DFT results

γ-trisilicon tetranitride, Nb-for-Si substitution (Nb_{Si}) (6-fold site), 4.17% Nb by DFT-r2SCAN => net spin moment of the cell 1 μB, largest spin moment on one atom 0.522 μB
Mo3S4 (R-3), V substituting for Mo, 1 in 12 by DFT-PBEsol (remark: doubtful: the moment doesn't fit the electron count, so bands are partly filled on this k-mesh) => net spin moment of the cell 0.504 μB, largest spin moment on one atom 0.222 μB
copper(II) tantalate (Immm), Sn-for-Ta substitution (Sn_{Ta}), 1 in 8 by DFT-r2SCAN => net spin moment of the cell 3 μB, largest spin moment on one atom 0.669 μB
BaPt2P3 (P21/c), Co substituting for Pt (site 1 of 3), 1 in 8 by DFT-r2SCAN => net spin moment of the cell 0.999 μB, largest spin moment on one atom 1.002 μB
SrGeSe3 (C2/m), neutral Sr-site vacancy (V_{Sr}), 30-atom cell by MGGAC => net spin moment of the cell 1.989 μB, largest spin moment on one atom 0.216 μB
K2NaMnCl6 (I4/m), Sr substituting for K, 1 in 6 by r²SCAN+rVV10 => net spin moment of the cell 13 μB, largest spin moment on one atom 4.282 μB
orthorhombic dibarium silicate, Cr-for-Si substitution (Cr_{Si}), 1 in 4 by AK13 => net spin moment of the cell 1.996 μB, largest spin moment on one atom 1.823 μB
thallous oxide (R-3m), neutral Tl-site vacancy (V_{Tl}) (site 2 of 2), 24-atom cell by mTASK => net spin moment of the cell 1.009 μB, largest spin moment on one atom 0.187 μB